Computed values

When SiH(CH$_3$)$_3$* on Ru(0001) at an acac precoverage of 2.5 nm⁻² (1.59 nm² cell, acac: acetylacetonate) is calculated with rev-vdW-DF2, the net charge of the adsorbed species by Bader analysis is 0.00 e, the work-function difference between the surface with and without the adsorbate is 0.23 eV and the top harmonic vibrational frequency of the adsorbed species is 3011 cm-1. When the gas-phase reaction Hf(OMe)4(NH2Me) → Hf(OMe)4 + MeNH2 is calculated with ωB97M-V//PBE0-D3(BJ) (remark: not checked against measurements), the reaction Gibbs energy, Δ$_r$G, at T = 500 K and p = 1 bar is -4 kJ/mol and the reaction Gibbs energy, Δ$_r$G, at T = 700 K and p = 1 bar is -34 kJ/mol. When a near-interface B–H complex (B on the Si site) in Si$_3$N$_4$/Si(001) (9.3 Å into the Si from interface 1) is calculated with HSE06 (remark: one site in one model; not checked against measurements), the energy change on passivation, with atoms exchanged with H$_2$ molecules and the Fermi level at the centre of the silicon band gap (negative if energy is released) is 0.39 eV. When the reaction O3* → O2* + O* on Ir(111) precovered with 1.9 acac per nm² (1.61 nm² cell, acac: acetylacetonate) is calculated with rev-vdW-DF2 (remark: this method missed its lab check on clean surfaces' barriers; no saddle was found on the path), the E$_{max}$(proposed path) − E(gas-phase reactant) is -2.86 eV. When Si-C bond cleavage in aqueous solution at the corner SiH-CH$_2$ site of the otherwise H-capped Si$_4$(CH$_2$)$_6$ cage (model cluster for SiC) by OH⁻ (3 further explicit waters, etchant at 1 mol/L, direct path with no adduct) is calculated with r2SCAN-D4/SMD//B3LYP-D4 (remark: this method missed its lab check; the change with temperature is unreliable), the per-bond log10 TST rate (rate in s⁻¹) for 1 M etchant at T = 80 °C is -8.3. When H$_2$ on Si-terminated NiSi$_2$(111) with 15.6 preadsorbed Si atoms per nm² (1.15 nm² cell) is calculated with RPBE//rev-vdW-DF2 (remark: the same calculation in rev-vdW-DF2 missed its lab check on clean surfaces), the binding energy to the surface (negative if bound) is 0.01 eV and the adsorption energy penalty vs. the clean surface (positive = weaker binding) is -0.01 eV. We ran PBEsol on a Cd$_{In}$ center in bixbyite indium oxide (Ia$\bar{3}$, cubic) (C2-symmetric In site, charge -1) and found that its minimum principal value of the onsite force-constant tensor Φ$_{ii}$ of the cadmium atom is 7.0 eV/Å², its on-site force constant of Cd along the intermediate principal axis is 10.4 eV/Å² and its Cd self-force constant along the stiffest principal axis is 12.8 eV/Å². When the oxidative addition reaction Pt(CH$_3$)$_2$(CO) + CH$_3$CH$_2$I → Pt(C$_2$H$_5$)(CH$_3$)$_2$I(CO) in the gas phase is calculated with transition-state theory with Eckart tunneling on PBE0-D3(BJ)//ωB97X-D3(BJ) (remark: the same calculation in ωB97M-V missed its lab check on rates; may be far slower at low pressure; backside and radical paths weren't searched), the log10(k$_∞$/cm³ molecule⁻¹ s⁻¹) at 100 °C is -19.9, the log10(k$_∞$/cm³ molecule⁻¹ s⁻¹) at 200 °C is -19.0, the log10(k$_∞$/cm³ molecule⁻¹ s⁻¹) at 300 °C is -18.3 and the log10(k$_∞$/cm³ molecule⁻¹ s⁻¹) at 400 °C is -17.9. When Re in solid solution in molybdenum disilicide (I4/mmm, tetragonal) (rich limits set by the pure elements or spontaneous vacancies, ignoring other compounds) is calculated with RPBE on r2SCAN geometries (remark: not checked against measurements; may not be converged with the cell's size; this route is in doubt), the Q$_{int}$ (equilibrium, Mo-rich, from the most stable site) is 8.06 eV and the Q$_{int}$ (equilibrium, Si-rich, from the most stable site) is 9.44 eV. When a Ga atom (neighbours O at 1.82, 1.86 and 2.01 Å; H at 1.52 Å; nearest metal Ga at 2.97 Å; 1.52 Å from the defect) at interstitial H (charge -1; as H on metal; nearest metals Ga at 1.5 Å, Ga at 2.2 Å, Ga at 2.6 Å, Ga at 3.2 Å and Ga at 3.3 Å) in amorphous indium gallium oxide with an atomic In:Ga ratio of 1:5 is calculated with HSE06 on r2SCAN geometries (remark: such values missed their lab check; a learned potential made the glass; usually not the lowest form at this charge), the ⁷¹Ga quadrupole coupling constant (C_Q) is 34.5 MHz and the quadrupolar asymmetry parameter η$_Q$ is 0.58. When a hydroxyl's O at interstitial H (charge +1) in a-In–Ga–Zn–O with cation ratio In:Ga:Zn = 1:1:2 is calculated with LAK ΔSCF on r2SCAN geometries (remark: a learned potential made the glass; some sites include a lasting rearrangement of the glass), the 1σ spread of the O 1s core-level binding-energy shift over 34 sites is 0.41 eV. We ran HSE06 on the V$_{C}$–O$_{C}$ complex in 4H-silicon carbide (on the hexagonal site of C and the quasi-cubic site of C, net spin 0 μB at charge +2 and 1 μB at charge +1) and found that its (+2/+1) charge transition level above the VBM is 1.29 eV and its (+2/+1) charge transition level below the CBM is 1.85 eV. When a primary knock-on arsenic atom in As$_2$GaIn (CuAu-ordered zinc blende structure, bonded to 2 Ga and 2 In, 144-atom cell at 0 K, kicked about 3° off [1-11], 5° from pointing at a bonded neighbour, on a line that passes 0.2 Å from the Ga atom 2.5 Å ahead) is calculated with r2SCAN molecular dynamics (remark: not checked against measurements), the displacement threshold energy E$_d$ for creating a stable defect of any kind is 9.52 eV and the TDE for Frenkel pair production (PKA or any other atom) is 9.52 eV. When a C atom (bonded to O and Mo, and to 2 Si and Ti of the surface; one of 2 alike) of intact adsorbed Mo(CO)6 on pristine C54 TiSi$_2$(001) (coverage 0.64 per nm²) is calculated with PBEsol ΔSCF on r2SCAN+rVV10 geometries (remark: its lab check passed, but had no case like this; the thin slab distorts; the surface is metastable, as it has a lower form; at best metastable, as a reacted form is lower), the binding energy of the C 1s photoemission line (zero at the Fermi level, calibrated using one measured line) is 284.45 eV. When SiMe3Cl adsorbed on Si(111), with one F on each top Si atom (coverage 0.87 per nm², intact) is calculated with RPBE-D3//r2SCAN+rVV10 (remark: not checked against measurements; an idealized termination), the ΔE$_{ads}$ (negative means binding) is -0.24 eV. We ran r2SCAN on P21/c HfO$_2$ with 3.12% of the cations replaced by Mg, charge-balanced by O vacancies at 1.56% site concentration (clamped to the polar phase's (001) plane at +2% biaxial strain, in its own lowest orientation, one quasi-random Hf31MgO63 cell) (remark: not checked against measurements) and found that its energy above the polar Pca2_1 film is -93.8 meV per formula unit. When the product complex of the gas-phase protolysis TaCp(CO)4 + HBr → TaBr(CO)4 + CpH (singlet) is calculated with PBE0-D3(BJ)//ωB97X-D3(BJ) (remark: not checked against measurements), the H(298 K) − ΣH(free reactants, 298 K) is 52.2 kJ/mol. When a single Cu adatom on W(110) with Zn in a quarter of its top layer is calculated with transition-state theory on PBEsol (remark: not checked against measurements; the added element's arrangement is assumed; the prefactor is assumed, and may be tenfold off), the per-path rate constant for adatom exchange with a surface atom at 25 °C is 29 s⁻¹, the per-path rate constant for adatom exchange with a surface atom at 100 °C is 6900 s⁻¹, the per-path rate constant for adatom exchange with a surface atom at 250 °C is 3.8e+06 s⁻¹ and the per-path rate constant for adatom exchange with a surface atom at 400 °C is 1.4e+08 s⁻¹. When CH$_2$C(CH)NH* → CH$_2$C(CH)N* + H* on Al/Cu-terminated θ-CuAl$_2$(101) is calculated with optB88-vdW//rev-vdW-DF2 (remark: not checked against measurements; a pose that displaces a surface atom is lower), the reaction energy at infinite separation of the adsorbed species is -0.47 eV. We ran PBEsol on rescaled r2SCAN geometries on one boron atom introduced into the amorphous Ru$_{50}$Ta$_{50}$ structure (in one cell, at the most stable site, with nearby atoms Ru 2.08, Ru 2.14, Ru 2.18, Ta 2.31, Ru 2.50, Ta 2.59, Ta 2.61, Ta 2.67 Å away, without zero-point energy) (remark: not checked against measurements; a learned potential made the glass) and found that its ΔE$_{sol}$ per atom at the most stable site, referenced to α-B (rhombohedral) is -1.36 eV. When the reaction Ga-O-H* + SiH3(NiPr2) → Ga-O-SiH3* + HNiPr2 (next cycle's ligand exchange; following O-H* + GaMe3 → O-GaMe2* + CH4 and then O-GaMe2* + H2O → O-GaMe(OH)* + CH4 and then O-GaMe(OH)* + H2O → O-Ga(OH)2* + CH4; the grafted Ga is bonded to one O and one OH of the surface) on α-cristobalite SiO$_2$(101) surface with 4.9 single silanol groups/nm² (1.63 nm² cell) is calculated with transition-state theory on HSE06-D3(BJ)//r2SCAN+rVV10 (remark: r2SCAN+rVV10 missed its lab check on barriers; a barrierless path may exist; the reference surface relaxed to a lower form; the starting fragment isn't quite the equation's), the decimal log of the rate constant in s⁻¹ for passing the barrier from an intermediate at 100 °C is 1.4, the decimal log of the rate constant in s⁻¹ for passing the barrier from an intermediate at 200 °C is 3.6, the decimal log of the rate constant in s⁻¹ for passing the barrier from an intermediate at 300 °C is 5.0 and the decimal log of the rate constant in s⁻¹ for passing the barrier from an intermediate at 400 °C is 6.1. We ran rev-vdW-DF2 on Si(CH3)2(ads) → SiCH3(ads) + CH3(ads) on Pt(111) (remark: this method missed its lab check) and found that its activation energy (E$_a$) relative to the adsorbed reactant state is 0.37 eV. We ran r2SCAN+rVV10 on a surface Al atom (bonded to 9 Al, and to B of the adsorbate; level with the adsorbate-free surface's top heavy atom; one of 2 alike) beside the adsorbed product of the step BCl3 → BCl2* + Cl* on bare Al(111) (coverage 0.91 per nm²) (remark: the product may have lower forms) and found that its lower end of the Al–Al bond-length range is 2.80 Å, its length of the longest aluminum–aluminum bond is 2.94 Å and its d(Al–B_ads) is 2.23 Å. We ran B3LYP-D4/C-PCM on the initial TS of Si–Ge bond oxidation in Si(OH)$_3$–GeH$_3$ (SiGe cluster model) by H$_2$SO$_5$ in aqueous solution (3 further explicit waters, etchant at 1 mol/L, its parts already together, multistep oxidation; at this point: Si-O forms and 2 H transfers) and found that its d(Si–Ge) for the bond to the leaving group is 2.381 Å, its magnitude of the imaginary frequency ν‡ is 75 cm-1, its interatomic distance r(Si-O) for the developing bond is 2.305 Å and its ∠(forming bond, bond to LG) is 86 deg. We ran LAK on r2SCAN geometries on an O atom (bonded to 2 Ga and 2 Zn at 1.89 to 2.18 Å) in a-In–Ga–Zn–O with cation ratio In:Ga:Zn = 1:3:6 (defect-free, quenched sample 6) (remark: such values missed their lab check; a learned potential made the glass) and found that its oxygen-17 quadrupolar coupling C_Q is -1.62 MHz. When a Hg$_{Ti}$ center in tetragonal strontium titanate (charge -1, spin 1/2, about C1 symmetry, nucleus: O with 1 Ti at 1.78 Å, 1 Hg at 2.24 Å and 3 Sr at 2.47 to 2.99 Å, 2.24 Å from the atom with the most spin) is calculated with r2SCAN on HSE06 geometries (remark: this charge is never the stable one; some of the distortion may be the host's own; in a test radical the isotropic part was over 25% off the all-electron value), the ¹⁷O A$_{iso}$ is 8.26 MHz and the axial component of the ¹⁷O hyperfine tensor, (A∥ − A$_{iso}$)/2 is 0.39 MHz. When the palladium impurity atom on the (111) facet of copper (Fm$\bar{3}$m, cubic) (unreconstructed, with the A step (close-packed, with a square microfacet), on the vicinal (557) surface with terraces 12.4 Å wide, one Pd per 7.6 Å of step, with Pd as an adatom on the terrace, in an fcc hollow) is calculated with PBEsol (remark: converged only to about 0.04 eV), the change in work function (Φ − Φ$_{clean}$) is -0.17 eV. When a Si atom (bonded to 3 Cl and Si, and to Ge of the surface) of intact adsorbed Si2Cl6 on bare Ge(100), with buckled dimers (p(2×2)) (coverage 0.78 per nm²) is calculated with HSE06 ΔSCF on r2SCAN+rVV10 geometries (remark: its lab check passed, but had no case like this; at best metastable, as a reacted form is lower), the Si 2p3/2 BE (vs. E$_{vac}$ of the adsorbate-free surface, one-point calibration to experiment) is 106.53 eV. When Ag on Zn's site next to Na on Zn's site in wurtzite ZnO (P63mc) (charge -1, spin 1/2, about Cs symmetry, nucleus: O with 3 Zn at 1.94 to 1.95 Å and 1 Ag at 2.26 Å, 2.26 Å from the atom with the most spin, mean of 2 alike) is calculated with r2SCAN on HSE06 geometries (remark: sensitive to the k-mesh; in a test radical the isotropic part was over 25% off the all-electron value), the ¹⁷O A$_{iso}$ is -24.7 MHz and the axial component of the ¹⁷O hyperfine tensor, (A∥ − A$_{iso}$)/2 is -15.4 MHz. When a Si dangling bond (backed by three Si, a centre of the Pb family) near the interface of SiO$_2$/Si(001) interface (model 3) (0.9 Å into the Si from interface 1, total charge 0, reaction: Si-H + NH3 → Si-NH2 + H2) is calculated with HISS (remark: one path at one site in one model; not checked against measurements), the energy barrier from the initial state to the transition state is 1.45 eV, the reverse reaction barrier is 1.23 eV and the reaction energy is 0.22 eV. We ran transition-state theory with Eckart tunneling on PBE0-D3(BJ)//ωB97X-D3(BJ) on the gas-phase reaction MoH2Cp2 + cyclo[CH2SiH2CH2SiH2] → MoH(CH2SiH2CH2SiH3)Cp2 (second reactant: a molecular model of a carbosilane ring of two Si; surface modeled: a low-k organosilicate) (remark: not checked against measurements) and found that its log10(k$_∞$/cm³ molecule⁻¹ s⁻¹) at 100 °C is -48.1, its log10(k$_∞$/cm³ molecule⁻¹ s⁻¹) at 200 °C is -41.0, its log10(k$_∞$/cm³ molecule⁻¹ s⁻¹) at 300 °C is -36.3 and its log10(k$_∞$/cm³ molecule⁻¹ s⁻¹) at 400 °C is -33.0. We ran HSE06 on r2SCAN geometries on an O atom (bonded to 3 In and 1 Ga; 3.24 Å from the defect) at an O vacancy holding one H (charge -1; as H on metal; the missing O was bonded to 2 In and 2 Ga; nearest metals Ga at 1.9 Å, In at 2.1 Å, In at 2.2 Å, Ga at 2.3 Å and Ga at 3.6 Å) in amorphous indium gallium oxide with an atomic In:Ga ratio of 1:1 (remark: such values missed their lab check; a learned potential made the glass; metals trap two of the electrons, and in HSE06 such forms are almost never as stable as charge +1) and found that its oxygen-17 quadrupolar coupling C_Q is -4.07 MHz.